GFN1-xTB (tight binding) predicts that Pb2SeTe (P4/mmm) has a ΔE relative to the Imma configuration of 27.39 meV atom⁻¹.
vdW-DF3-opt2 gives PbSi5Ge6 (C222) an atomic volume of 22.8 A^3/atom.
r2SCAN predicts that LaCoIr (Imma) (20 GPa) has a distance from Ir to its farthest first-shell neighbor of 2.994 Å and a volumetric change of -9.832 %.
MACE-MPA-0 (machine-learned potential) gives VNi5Cu2 (I4/mmm) ((001) plane strained biaxially by +2.4%) an E_strained − E_unstrained of 9.764 meV atom⁻¹ and a mean in-plane stress σ∥ (positive = tensile) of 5.486 GPa.
PET-OMat-S (machine-learned potential) gives Ga3PBiSb (P3m1) a softest optical mode frequency at q = 0 (negative if unstable) of 32.53 cm⁻¹.
PET-MAD-S 1.6 (machine-learned potential) predicts that Ba2AgAuIn (Imm2) (uniaxial [010] strain of -1.2%) has an atomic volume of 31.0 A^3/atom.
TM predicts that SrPtZn4 (P-6m2) has a DOS within ~0.2 eV of EF of 0.526 states/eV per atom.
PBEsol predicts that Mn2FeCo (Imm2) has an a-axis lattice constant of 2.757 Å, a b-axis length of 3.949 Å, a c of 7.889 Å, a density ρ of 8.687 g/cc and a mean nearest-neighbour (NN) spacing of 2.392 Å.
rSCAN predicts that Ti2FeCo (P4/mmm) (on the lattice of Ti2FeIr) (remark: doubtful) has a DOS within ~0.2 eV of EF of 0.567 states/eV per atom, a mean Fermi speed of 3.999 10⁵ m/s, a spin polarization near EF of 1.17 % and a largest atomic spin magnetic moment of 2.160 μ_B.
PBEsol predicts that CsRbAgBi (Amm2) has a formation energy from the elements of -0.30 eV atom⁻¹.
MGGAC predicts that PtNi3SiGe (P-6m2) has a reflectance (589 nm) of 46.99 %, a real part of the complex refractive index at 589 nm of 2.726, an extinction coefficient at 589 nm of 2.586, a real part of the complex refractive index at 193 nm of 1.994 and an extinction coefficient at 193 nm of 1.928.
r2SCANh predicts that AgZnNbO4 (C2) (chemically ordered, I-4) has a calculated band-gap energy of 3.27 eV.